Computed values

low-cristobalite SiO₂ (101) facet terminated by single silanols at 4.9/nm², surface O atom (bonded to H and Si, and to Ni of the adsorbate; 0.1 Å below the adsorbate-free surface's top heavy atom) beside the adsorbed product of the step O-H* + Ni(acac)2 → O-Ni(acac)* + Hacac, 0.61 nm⁻² coverage by r2SCAN+rVV10 (remark: the product may have lower forms) -> O-H bond distance 0.97 Å, O-Si bond distance 1.66 Å, distance from surface O to the bonded Ni atom of the adsorbate 2.09 Å
hydroxylated anatase TiO2(001), with 4.7 terminal OH per nm², surface O atom (bonded to H and Ti, and to Ti of the adsorbate; donating an H bond to O; 0.2 Å below the adsorbate-free surface's top heavy atom) beside the adsorbed product of the step O-H* + TiF4 → O-TiF3* + HF, coverage 0.78 per nm² by r2SCAN+rVV10 (remark: the real surface's full reconstruction is left out; the product may have lower forms) -> O-H bond distance 0.99 Å, O-Ti bond distance 1.87 Å, distance from surface O to the bonded Ti atom of the adsorbate 2.17 Å, donated H-bond length (H···O) 1.84 Å